DFT results

Task: estimate the ωB97M-V//ωB97X-D3(BJ) result for the gas-phase dissociative ionization e⁻ + SiH3(iPr-amd) → SiH2(iPr-amd)⁺ + H + 2 e⁻ (iPr-amd: N,N'-diisopropylacetamidinato) (remark: not checked against measurements).
Answer: thermodynamic threshold (T = 0 K) 7.89 eV

Q: What does ωB97M-V//ωB97X-D3(BJ) give for the gas-phase dissociative electron attachment e⁻ + MeNH2 → NHMe⁻ + H (parent molecule: methylamine) (remark: not checked against measurements)?
A: The thermodynamic threshold (T = 0 K) is 3.80 eV.

Q: What does B2GP-PLYP-D3(BJ)//ωB97X-D3(BJ) give for the gas-phase dissociative electron attachment e⁻ + IrCp(thf) → Ir(thf)⁻ (as loosely held pieces) + Cp (thf: tetrahydrofuran) (remark: not checked against measurements; a ground state's spin is unsure)?
A: The thermodynamic threshold (T = 0 K) is 2.45 eV.

Task: estimate the PBE0-D3(BJ)//ωB97X-D3(BJ) result for electron-impact dissociative attachment of TeH(SH) gas forming Te(SH) and H⁻ (remark: not checked against measurements).
Answer: thermodynamic threshold (T = 0 K) 1.90 eV

Q: What does r2SCAN-D4//ωB97X-D3(BJ) give for electron-impact dissociative attachment of SbHBr gas forming SbH and Br⁻ (remark: not checked against measurements)?
A: The thermodynamic threshold (T = 0 K) is -0.63 eV.

Q: What does PBE0-D3(BJ)//ωB97X-D3(BJ) give for the gas-phase dissociative electron attachment e⁻ + InMe2(NH2) → InMe(NH2)⁻ + CH3 (remark: not checked against measurements; a structure keeps a stray imaginary mode)?
A: The thermodynamic threshold (T = 0 K) is 1.24 eV.

Task: estimate the PBE0-D3(BJ)//ωB97X-D3(BJ) result for the gas-phase dissociative electron attachment e⁻ + Ru(acac)(CO)2 → Ru(CO)2 + acac⁻ (acac: acetylacetonato) (remark: not checked against measurements).
Answer: thermodynamic threshold (T = 0 K) 1.67 eV

Task: estimate the r2SCAN-D4//ωB97X-D3(BJ) result for the gas-phase dissociative electron attachment e⁻ + PCl2(NCO) → PCl2⁻ + NCO (remark: not checked against measurements).
Answer: thermodynamic threshold (T = 0 K) 2.00 eV

Q: What does ωB97M-V//ωB97X-D3(BJ) give for electron-impact dissociative attachment of BiI₃ gas forming BiI₂ and I⁻ (remark: not checked against measurements)?
A: The thermodynamic threshold (T = 0 K) is -1.14 eV.

Q: What does ωB97M-V//ωB97X-D3(BJ) give for the gas-phase ion-pair formation e⁻ + SnF4(py) → SnF4⁻ + pyridine⁺ + e⁻ (py: pyridine) (remark: not checked against measurements)?
A: The thermodynamic threshold (T = 0 K) is 7.94 eV.

Task: estimate the PBE0-D3(BJ)//ωB97X-D3(BJ) result for the gas-phase ion-pair formation e⁻ + SnCl2(py) → SnCl2⁻ + pyridine⁺ + e⁻ (py: pyridine) (remark: not checked against measurements).
Answer: thermodynamic threshold (T = 0 K) 8.34 eV

Q: What does r2SCAN-D4//ωB97X-D3(BJ) give for the gas-phase dissociative electron attachment e⁻ + PhCOOH → C7H5O (SMILES O=[C]c1ccccc1) + OH⁻ (parent molecule: benzoic acid) (remark: not checked against measurements)?
A: The thermodynamic threshold (T = 0 K) is 2.92 eV.